First-principles data

Formula, Symmetry, Case, Functional, Remark, Substitution energy E_sub [eV]
c-Zr3N4, "I-43d, no. 220", "Re replacing Zr (Re_Zr), sublattice concentration 1/12", r2SCAN, doubtful, 5.72
In3Se4, R-3m, "Mo substituting for In (6-fold site), 1 in 12", rVV10, doubtful, 1.31